DFT results

1. triclinic K<sub>2</sub>Mn(SO<sub>4</sub>)<sub>2</sub>·2H<sub>2</sub>O (1 0 3) in P-1, triclinic, outermost layer O<sub>4</sub>H, subsurface OH, from the bulk band edges: r²SCAN+U ionisation energy 6.08 eV
2. rhombohedral Sr<sub>3</sub>MgPtO<sub>6</sub> (11-20) in R-3c, rhombohedral, outermost layer 2 Sr, subsurface 2 O, from the bulk band edges: HSE ionisation energy 4.00 eV
3. orthorhombic CrMoO<sub>4</sub> (1 1 1) in Cmm2, orthorhombic, outermost layer half a layer of Cr, subsurface O and MoO, from the bulk band edges: HSE ionisation energy 6.92 eV
4. monoclinic Mg<sub>6</sub>SeS<sub>5</sub> (1 0 -1) in C2/m, monoclinic, outermost layer Mg<sub>6</sub>SeS<sub>5</sub>, subsurface Mg<sub>6</sub>SeS<sub>5</sub>, from the bulk band edges: r²SCAN ionisation energy 5.45 eV